Ba4Zn2As2BiSb in Pm, no. 6; SevenNet-0 (machine-learned potential); GH: 11.14 GPa; polycrystalline Young's modulus (Hill): 29.44 GPa; maximum zone-centre phonon frequency ω_max of the modelled cell: 205.4 cm⁻¹; formation energy referenced to the P21/m phases of Ba2ZnAsSb and Ba2ZnAsBi: 1.149 meV per atom; polycrystalline Poisson's ratio ν (Hill average): 0.321; vL (polycrystal): 2.846 km/s
ordered AlSb0.5P0.5 in P-4m2, no. 115; SOGGA11; GH: 31.69 GPa; polycrystalline Young's modulus (Hill): 82.52 GPa; formation energy referenced to the F-43m phases of AlP and AlSb: 68.87 meV per atom; polycrystalline Poisson's ratio ν (Hill average): 0.302; vL (polycrystal): 5.652 km/s; vt (polycrystal): 3.010 km/s
InGaAl2P2Sb2 in Cm; PET-OMAD-S (machine-learned potential); GH: 28.92 GPa; polycrystalline Young's modulus (Hill): 74.59 GPa; maximum zone-centre phonon frequency ω_max of the modelled cell: 370.9 cm⁻¹; formation energy referenced to the Cm phases of GaAlPSb and InAlPSb: 20.11 meV per atom; polycrystalline Poisson's ratio ν (Hill average): 0.289; calculated Vickers hardness (empirical relation): 4.367 GPa
GaSBr in Pmn21, no. 31; rVV10; GH: 14.25 GPa; polycrystalline Young's modulus (Hill): 35.50 GPa; polycrystalline Poisson's ratio ν (Hill average): 0.246
Y8O3N in C222, no. 21; SevenNet-0 (machine-learned potential); GH: 34.31 GPa; polycrystalline Young's modulus (Hill): 92.42 GPa; maximum zone-centre phonon frequency ω_max of the modelled cell: 425.7 cm⁻¹; formation energy referenced to the I41/amd phases of Y2O and Y2N: 7.680 meV per atom; polycrystalline Poisson's ratio ν (Hill average): 0.347; vL (polycrystal): 5.263 km/s
Ca3Ga4Si2 in C2/m, no. 12; PET-MAD-S 1.6 (machine-learned potential); GH: 43.60 GPa; polycrystalline Young's modulus (Hill): 105.0 GPa; polycrystalline Poisson's ratio ν (Hill average): 0.204; vL (polycrystal): 5.515 km/s; vt (polycrystal): 3.365 km/s; Debye temperature from elastic wave velocities: 396.0 K
CaIrGa3 in I4mm, no. 107; PET-MAD-S 1.6 (machine-learned potential); GH: 20.48 GPa; polycrystalline Young's modulus (Hill): 56.06 GPa; C11: 92.38 GPa; C12: 43.48 GPa; C13: 72.61 GPa; C33: 111.9 GPa
ordered Ba0.5Sr0.5AgAs0.5Sb0.5 in Imm2, no. 44; MACE-MPA-0 (machine-learned potential); GH: 24.50 GPa; polycrystalline Young's modulus (Hill): 61.12 GPa; maximum zone-centre phonon frequency ω_max of the modelled cell: 166.0 cm⁻¹; formation energy referenced to the P-6m2 phases of Ba2Ag2AsSb and Sr2Ag2AsSb: 7.186 meV per atom; polycrystalline Poisson's ratio ν (Hill average): 0.247; vL (polycrystal): 3.441 km/s